DFT results

At the r2SCAN ΔSCF level, an In atom (with a share of the trapped electrons; neighbours O at 2.11 and 2.26 Å; nearest metal Ga at 2.91 Å; 2.31 Å from the defect) at an O vacancy holding one H (charge -1; as H on metal; the missing O was bonded to 1 In, 1 Ga and 2 Zn; nearest metals Zn at 1.9 Å, Ga at 1.9 Å, In at 2.3 Å, Zn at 2.4 Å and Ga at 3.5 Å) in a-InGaZnO$_4$ (low density, 5.53 g/cc) (remark: not checked against measurements; a learned potential made the glass; it may ionize in a larger cell; metals trap two of the electrons, and in HSE06 such forms are almost never as stable as charge +1; without the cell's charged background, about 0.2 eV higher per unit of positive charge) shows a XPS chemical shift ΔE$_b$ of the In 3d level relative to its mean in the defect-free film of -0.49 eV.
At the rev-vdW-DF2//r2SCAN+rVV10 level, the reaction HfCl4 → HfCl3* + Cl* at a full inhibitor layer of 1,2,4-triazole (bound by triazole → C2H3N3*; 2.7 per nm²) on clean W(110) (1.48 nm² supercell) (remark: not checked against measurements) shows a transition-state level, with the zero of energy at the separated reactants of -1.48 eV, an E$_a$ from the adsorbed state of 0.04 eV, a change in transition-state energy on inhibition, inhibited minus uninhibited, most favourable site on each surface of 1.14 eV and a reaction energy with the products still adsorbed, referenced to the separated reactants of -1.92 eV.